Computed values

Calculations on the (O_{i} + Zr_{In}) complex in bixbyite indium oxide (space group Ia-3) (q = 0, S = 1/2, 6-fold coordinated In site with a mean O–In distance of 2.19 Å, approximate C1 symmetry) with PBEsol on HSE06 geometries (remark: this charge is never the stable one) yield a summed spin population Σρ(In) of 0.00 electrons, a summed spin population Σρ(O) of 1.01 electrons and a summed spin population Σρ(Zr) of -0.02 electrons.